DFT results

HgTl2SiPo4 in I-42m was studied in r2SCAN+rVV10, where its calculated band gap equals 0.13 eV.
Within GW (G0W0@r2SCAN), LuTaO4 in I41/a (start: r²SCAN) is found to have a calculated band gap of 6.58 eV.